First-principles data

[DFT (LDA)] ZrO2 in the tetragonal P42/nmc phase with 6.25% lutetium and 6.25% niobium substitution on the cation sublattice, 0 GPa, Zr28Lu2Nb2O64 quasirandom supercell, single configuration (remark: not checked against measurements): shortest pseudocubic lattice parameter = 5.031 Å, intermediate pseudo-cubic cell parameter = 5.050 Å, longest cell edge in the pseudocubic setting = 5.102 Å